First-principles data

[r2SCAN-D4//ωB97X-D3(BJ)] gas-phase dissociative ionization e⁻ + IrCp(NH3) → IrCp⁺ + NH3 + 2 e⁻ (remark: not checked against measurements): thermochemical onset at 0 K = 8.20 eV
[PBE0-D3(BJ)//ωB97X-D3(BJ)] gas-phase ion-pair formation e⁻ + IrCp(PH3) → Ir(PH3)⁺ + Cp⁻ + e⁻ (remark: not checked against measurements): thermochemical onset at 0 K = 8.85 eV